DFT results

## amorphous In-Ga-Zn oxide (In:Ga:Zn = 5:1:6), Ga atom (neighbours O at 1.85, 1.86 and 1.87 Å; H at 1.63 Å; nearest metal In at 3.02 Å; 1.63 Å from the defect) at an O vacancy holding one H (charge +1; as H on metal; the missing O was bonded to 1 In, 1 Ga and 1 Zn; nearest metals Zn at 1.8 Å, Ga at 2.0 Å, In at 2.7 Å, Zn at 3.3 Å and Zn at 3.4 Å)
HSE06 on r2SCAN geometries results
remark: such values missed their lab check; a learned potential made the glass
quadrupole coupling C_Q of ⁷¹Ga: -13.9 MHz
field-gradient asymmetry η: 0.62

## amorphous Si3N4 with 4.3 NH2 and 4.3 NH per nm², carrying the product of Ru(dmbd)(CO)3 → Ru(dmbd)(CO)2* + CO, H2 adsorbed, 1.16 nm² supercell
optB88-vdW//r2SCAN+rVV10 results
remark: not checked against measurements; one patch of a glass that a learned potential made; the slab has a lower form
molecular adsorption energy (negative if bound): -0.11 eV

## diamond cubic Si [#227], Au_{Si}-N_{Si} complex, charge -1, spin 1/2, about Cs symmetry, nucleus: Si with 4 Si at 2.35 to 2.37 Å, 3.78 Å from the atom with the most spin, mean of 2 alike
hybrid DFT (HSE06) results
remark: the isotropic part lacks core polarization
principal ²⁹Si hyperfine value (smallest in size): -21.7 MHz
principal ²⁹Si hyperfine value (middle in size): -23.4 MHz
principal ²⁹Si hyperfine value (largest in size): -34.2 MHz

## aqueous [Sc(C3H2O4)(H2O)4]⁺ ion, octahedral, singlet, ligand bound by 2 carboxyl O; ligand, in any protonation state: malonate
ωB97M-V/SMD//B3LYP-D4 with 12 explicit outer waters results
total intrinsic atomic orbital charge on the outer waters: 0.52 e

## 3C-SiC [F-43m], Mg on Si's site, charge -2
DFT (r2SCAN) results
displacement of Mg from the lattice site: 0.00 Å

## interstitial N in a TiN(111)/m-HfO2(001)/TiN(111) stack, N = 6.3×10¹³ cm⁻², 1.4 Å from the electrode's outermost plane at interface 1
DFT (r2SCAN) results
remark: one site in one model; only its sign was checked against measurements
shift of the electron barrier (positive if the effective work function rises): -0.03 eV

## CH3F on p(2×2)-O/Ru(0001), 0.25 ML O in hcp hollows, molecularly adsorbed at 0.99 per nm²
RPBE results
remark: not checked against measurements
adsorption energy (negative if bound): -0.06 eV

## surface decomposition of N(CH3)2* to CH3NCH2* + H* on the Si termination of TaSi2(10-12)
r2SCAN+rVV10//rev-vdW-DF2 results
remark: the same calculation in rev-vdW-DF2 missed its lab check
activation barrier from the adsorbed reactant: 1.64 eV

## ZnO:S (wurtzite, 2.08% of anion sites substituted), σ = 0, Zn48O47S supercell
r2SCAN+rVV10 results
mean Bader charge of Zn: 1.28 e
mean Bader charge of O: -1.29 e
mean Bader charge of S: -1.00 e

## initially clean amorphous InGaZnO4 with 1.7 O atoms per nm² each replaced by 2 F, 1.16 nm² surface cell
r2SCAN+rVV10 results
remark: one patch of a glass that a learned potential made
mean Bader charge before the modification (surface Ga bonded to 1 F of the added atoms): 1.90 e
mean Bader charge after the modification (surface Ga bonded to 1 F of the added atoms): 1.99 e
mean length of the intact back bonds to O before the modification (surface Ga bonded to 1 F of the added atoms): 1.882 Å
mean length of the intact back bonds to O after the modification (surface Ga bonded to 1 F of the added atoms): 1.856 Å

## free pair of neutral strontium and lead atoms, lowest-energy state found, with respect to the isolated atoms
scalar-relativistic Hartree-Fock results
remark: not checked against measurements; lacks spin-orbit coupling, which matters here
interaction energy (1.8 Å apart): 17.23 eV
interaction energy (2 Å apart): 9.224 eV
interaction energy (2.2 Å apart): 4.997 eV
interaction energy (2.4 Å apart): 2.160 eV
interaction energy (2.6 Å apart): 0.490 eV
interaction energy (2.8 Å apart): -0.414 eV

## a-Al2SiO5, one triplet O2 molecule, static, min.-energy site, 1 cell, d(center–nearest atom) = 2.49 Å in pristine glass, min. contact d(O···Al) = 2.22 Å
r2SCAN+rVV10 results
remark: a learned potential made the glass; the search can miss sites where the gas takes an electron or reacts
harmonic wavenumber of the guest with the glass held still (highest mode): 1580 cm-1
harmonic wavenumber of the guest with the glass held still (2nd highest mode): 280 cm-1
harmonic wavenumber of the guest with the glass held still (3rd highest mode): 220 cm-1
harmonic wavenumber of the guest with the glass held still (4th highest mode): 160 cm-1
harmonic wavenumber of the guest with the glass held still (5th highest mode): 110 cm-1
harmonic wavenumber of the guest with the glass held still (6th highest mode): 80 cm-1

## Si dangling bond (two Si and one O back bonds) near the interface of La-doped HfO2/SiO2/Si(001), in the silicon layer, 0.4 Å away from interface 4 with SiO2, bottom (001) face
TASK results
remark: one site in one model; the same calculation in HSE06 failed its lab check
effective correlation energy U (charge 0): 1.03 eV

## wet-etch step in which aqueous H3O⁺ hydrolyzes the Si-C bond of a SiF3-CH2SiH3 cluster representing SiC or SiCO, plus 3 explicit H2O, etchant conc. 1 M, proceeding associatively
LC-ωPBE-D3(BJ)/SMD//B3LYP-D4 results
remark: this method missed its lab check; probably too high, as the hydronium must stay beside the bond
Gibbs energy of the reactant complex relative to the separated reactants (25 °C): 39.5 kJ/mol
Gibbs energy of the intermediate relative to the separated reactants (adduct, 25 °C): 66.8 kJ/mol
Gibbs energy of the second transition state relative to the separated reactants (Si-O forms, Si-C breaks and 3 H transfers, 25 °C): 180.9 kJ/mol
Gibbs energy of the product complex relative to the separated reactants (25 °C): -17.3 kJ/mol

## OH-terminated amorphous HfO2 (6.7 OH nm⁻²), surface Hf atom (bonded to 6 O, and to N of the adsorbate; 3.8 Å below the adsorbate-free surface's top heavy atom) beside intact adsorbed benzotriazole, coverage 0.84 × 10¹⁴ cm⁻²
r2SCAN ΔSCF on r2SCAN+rVV10 geometries results
remark: its lab check passed, but had no case like this; one small patch, and a learned potential made the glass; its calibration, in a metal, may not carry over; less sure for a transition metal in a compound
core-level Hf 4f7/2 binding energy (from the vacuum level of the adsorbate-free surface, calibrated to one measured line): 20.27 eV

## Al-doped monoclinic Hf0.5Zr0.5O2 (P21/c) with Al on 6.25% of cation sites and charge-compensating vacancies on 1.56% of O sites, zero external stress, random alloy modelled by one Hf15Zr15Al2O63 SQS
HSE06 on r2SCAN+rVV10 geometries results
remark: not checked against measurements
calculated band gap (counting any defect levels): 5.35 eV

## hydroxylated bixbyite In2O3(111), with 3.4 bridging OH per nm², after replacing 1.1 OH per nm² by Cl, reaction OH(surface) + HCl(g) → Cl(surface) + H2O(g), 1.78 nm² cell
r2SCAN+rVV10 results
remark: not checked against measurements
mean reaction energy (from zero up to this coverage): -1.03 eV
mean reaction energy (from 0.6 per nm² up to this coverage): -1.02 eV

## bare molybdenum(110), reaction TiCl4 → TiCl2* + Cl* + Cl* (in which further bonds part too), 1.12 nm² slab cell, gas phase at 10 Pa
transition-state theory on r2SCAN+rVV10 results
remark: this method missed its lab check on sticking probabilities; a higher saddle may lie on the way; an unconfirmed saddle; other bonds change too; the adsorbed molecule has a nearly broken bond; the product can fall back, so it assumes a further step that takes 1 s; the saddle may be that of another motion; with estimated vibrations
log10 of the net rate per site in s⁻¹, ignoring competing reactions (150 °C): 0.9
log10 of the net rate per site in s⁻¹, ignoring competing reactions (250 °C): 0.6
log10 of the net rate per site in s⁻¹, ignoring competing reactions (350 °C): 0.4
log10 of the net rate per site in s⁻¹, ignoring competing reactions (450 °C): 0.2

## detachment of one carbon atom from a C4* star to form CCC* and C* on Ir(211), star-C4: three bare carbon atoms around a fourth
optB88-vdW//rev-vdW-DF2 results
remark: the same calculation in rev-vdW-DF2 missed its lab check; the surface itself rearranges
activation barrier from the adsorbed reactant: 0.95 eV

## Ta(NtBu)(NEt2)3 adsorbed on Si0.5Ge0.5(100)-(2×1), with one H on each dimer atom, coverage 0.41 per nm², intact
r2SCAN+rVV10 results
remark: one random arrangement of the alloy
deformation energy of the surface: 0.01 eV
deformation energy of the adsorbate: 0.01 eV
interaction energy of the deformed adsorbate and surface: -0.82 eV
nonlocal dispersion term of the adsorption energy: -0.66 eV

## aqueous [MnCl2(H2O)4]⁺ ion, octahedral, S = 2
B3LYP-D4/C-PCM with 12 explicit outer waters results
mean bond length from Mn to Cl: 2.300 Å
mean bond length from Mn to water: 2.117 Å
number of hydrogen bonds donated to the outer waters: 8
number of hydrogen bonds accepted from the outer waters: 2

## amorphous mixed oxide of indium, gallium and zinc in the atomic proportions 2:1:2, Zn atom (neighbours O at 1.89, 2.00, 2.00 and 2.04 Å; H at 1.95 Å; nearest metal Zn at 2.96 Å; 1.95 Å from the defect) at interstitial H (charge 0; as H on metal; nearest metals Zn at 1.7 Å, Zn at 2.0 Å, In at 3.1 Å, Ga at 3.1 Å and Zn at 3.3 Å)
HSE06 on r2SCAN geometries results
remark: a learned potential made the glass; the structure isn't a minimum in HSE06; this form is never the stable one in HSE06
net s spin on the atom (in its PAW sphere): -0.008 electrons
net p spin on the atom (in its PAW sphere): -0.003 electrons
net d spin on the atom (in its PAW sphere): 0.035 electrons

## (111) surface of rhodium with one adatom, reaction Rh(acac)* + Hacac(g) → Rh(acac)2* + 0.5 H2(g) at the added Rh atom (originally bonded to 3 Rh), 1.55 nm² surface cell
r2SCAN+rVV10 results
remark: not checked against measurements; its electronic state is in doubt; r2SCAN+rVV10's magnetism here may be an artefact
reaction energy of the ligand's uptake: -2.38 eV

## bare tungsten(110), reaction Si2Cl6 → Si(SiCl3)Cl2* + Cl* at a full inhibitor layer of butanethiol (bound by BuSH → C4H9* + S* + ½ H2; 2.7 per nm²), less one molecule per cell,, 1.48 nm² slab cell, gas phase at 10 Pa
transition-state theory on r2SCAN+rVV10 results
remark: not checked against measurements; the product can fall back, so it assumes a further step that takes 1 s; with estimated vibrations
log10 of the net rate per site in s⁻¹, ignoring competing reactions (250 °C): 4.1
log10 of the net rate per site in s⁻¹, ignoring competing reactions (400 °C): 2.6
log10 of the net rate per site in s⁻¹, ignoring competing reactions (550 °C): -0.5